Computed values

Formula, System, Theory, Remark, "Al 2p3/2 binding energy (referenced to the vacuum level of the adsorbate-free surface, calibrated to one measured line) [eV]"
"Al2O3 (amorphous, 7.2 surface F per nm²)", "surface Al atom (bonded to F and 4 O, and to O of the adsorbate; 1.7 Å below the adsorbate-free surface's top heavy atom) beside intact adsorbed iPrOH, coverage 0.90 × 10¹⁴ cm⁻²", HSE06 ΔSCF on r2SCAN+rVV10 geometries, "its lab check passed, but had no case like this; one small patch, and a learned potential made the glass; the surface is metastable, as it has a lower form; its calibration, in a metal, may not carry over", 81.84